DFT results

According to PBE+D3(BJ), CuSiO3 in Pmn21, #31 (at 0.5 GPa) has a lattice parameter a of 2.845 Å, a b of 4.426 Å, a c of 9.535 Å, a ρ of 3.863 g/cc, an average distance from each atom to its closest neighbor of 1.666 Å and a smallest first-neighbour distance of copper of 1.804 Å.

According to PBE, Ge2BiSbTe5 in Cm, #8 (+3% biaxial strain in the (010) plane) has a lattice parameter a of 14.19 Å, a b of 6.147 Å, a c of 10.02 Å, a ρ of 5.877 g/cc, an average distance from each atom to its closest neighbor of 2.842 Å and a smallest first-neighbour distance of tellurium of 2.717 Å.

At the PBEsol level, WP in I41md, #109 shows a lattice parameter a of 3.210 Å, a c of 11.11 Å, a ρ of 12.47 g/cc, an average distance from each atom to its closest neighbor of 2.447 Å, a smallest first-neighbour distance of tungsten of 2.447 Å and a longest W bond length in the first coordination shell of 2.458 Å. Experiment gives WP (MnP-type, Pnma) a density of 12.3 g/cm³.

According to PBEsol, CoSb2 in Pnnm (+2% uniaxial strain along [010]) has a lattice parameter a of 5.517 Å, a b of 6.455 Å, a c of 3.340 Å, a ρ of 8.444 g/cc, an average distance from each atom to its closest neighbor of 2.528 Å and a smallest first-neighbour distance of cobalt of 2.528 Å. In the lab, unstrained CoSb2 (P21/c) shows a density of 8.34 g/cm³ (300 K).

At the r2SCAN level, a two-dimensional (2D) nanosheet of HfSTe shows a lattice parameter a of 3.823 Å, an average distance from each atom to its closest neighbor of 2.663 Å and an out-of-plane distance between the outermost atoms of 3.143 Å.

According to PBE, NiTi3Si4 in Pmm2, #25 (at 16 GPa) has a lattice parameter a of 3.692 Å, a b of 7.346 Å, a c of 3.692 Å, a ρ of 5.217 g/cc and an average distance from each atom to its closest neighbor of 2.571 Å.

According to r²SCAN+rVV10, MoPtSe4 in P2/m, #10 has a lattice parameter a of 5.580 Å, a b of 3.550 Å, a c of 6.506 Å, a ρ of 7.821 g/cc, an average distance from each atom to its closest neighbor of 2.531 Å and an angle β between the conventional lattice vectors a and c of 91.04 degrees.

According to PBEsol, Y2SSe2 in P-6m2, #187 (-1% biaxial strain in the (0001) plane) has a lattice parameter a of 4.281 Å, a c of 8.953 Å, a ρ of 4.298 g/cc, an average distance from each atom to its closest neighbor of 2.725 Å, a smallest first-neighbour distance of yttrium of 2.472 Å and a longest Y bond length in the first coordination shell of 2.951 Å.

According to r2SCAN, AlCuSiO4 in I212121, #24 (at 3 GPa) has a lattice parameter a of 6.704 Å, a b of 6.685 Å, a c of 6.631 Å, a ρ of 4.081 g/cc, an average distance from each atom to its closest neighbor of 1.702 Å and an Al-site bond length averaged over the 4 nearest neighbours of 1.769 Å.

According to rev-vdW-DF2, Ge2Ga2Te5 in P-3m1, #164 has a lattice parameter a of 4.121 Å, a c of 16.62 Å, a ρ of 6.268 g/cc and an average distance from each atom to its closest neighbor of 2.841 Å.

At the PBEsol level, Al2GaPAs2 in P3m1, #156 (+1% uniaxial strain along [0001]) shows a lattice parameter a of 3.956 Å, a c of 9.795 Å, a ρ of 3.809 g/cc, an average distance from each atom to its closest neighbor of 2.417 Å, a smallest first-neighbour distance of aluminum of 2.387 Å and a longest Al bond length in the first coordination shell of 2.472 Å.

At the PBEsol level, ordered Ga0.5Al0.5As in P3m1, #156 shows a lattice parameter a of 4.000 Å, a c of 6.587 Å, a ρ of 4.484 g/cc and an average distance from each atom to its closest neighbor of 2.454 Å.